[PBEsol ΔSCF on r2SCAN+rVV10 geometries] bare Mo(110), surface Mo atom (bonded to 10 Mo, and to Cl of the adsorbate; level with the adsorbate-free surface's top heavy atom; one of 2 alike) beside intact adsorbed AlMeCl2, coverage 0.89 per nm² (remark: its lab check passed, but had no case like this; at best metastable, as a reacted form is lower): Mo 3d5/2 binding energy (referenced to the Fermi level, calibrated to one measured line) = 227.74 eV, Mo 3d5/2 core-level shift with respect to the substrate line = -0.15 eV